| Formula | Space group | Theory | E_form [eV atom⁻¹] |
|---|---|---|---|
| Y3CuZn2Al3 | P-62m | HSE | -0.53 |
| PtCo₃Si₄ | R3 | r²SCAN | -0.41 |